Crystal; Symmetry; Case; Method; Formation enthalpy [eV/atom]; experiment
half-Heusler ScAuSn; F-43m; -; r2SCAN; -0.46; -
N1 Y2; P3̄m1, #164; nonmagnetic calculation; r2SCAN+D4; -1.22; -
B1 K1 S3 Tl2; P2₁/m, #11; -; r2SCAN+rVV10; -0.76; -
Cr1 O4 Y1; I4₁/amd, #141; -; r2SCAN; -2.83; -
Ca8 Mn8 O32 Si7 Zr1; Cm, #8; -; HSE06; -2.81; -
ordered Mg₀.₀₆₂₅Zn₀.₉₃₇₅O; Cm, #8; -; B3LYP; -1.75; -
CuGaSe2; Pna21; -; r2SCAN+rVV10; -0.55; CuGaSe2 (I-42d): formation enthalpy -316.6 kJ/mol
Au1 Cd15 O8 Te8; P1, #1; -; r2SCAN; -0.72; -
Ca4Ti3O10; Pbca; -; r2SCAN+rVV10; -3.48; formation enthalpy -5664.7 kJ/mol (298 K)
IrPS; P213; -; r2SCAN; -0.87; -
C1 S1 Y2; R3̄m, #166; -; r2SCAN+rVV10; -1.57; -
Ag7 Cu1 Ga8 Mg16 Te32; I4̄2m, #121; -; HSEsol; -0.68; -
CrB-type NbB; -; nonmagnetic calculation; r2SCAN; -0.85; -
Al2 O6 Sr3; R3̄, #148; -; HSE06; -3.01; Al2 O6 Sr3 (Pa-3): formation enthalpy -844.79 kcal/mol (298 K)
Ge7 Mo1 O32 Zr8; I4̄, #82; -; PBEsol; -2.63; -
Nb4 Si1 Te4; Pbam, #55; -; r2SCAN; -0.73; -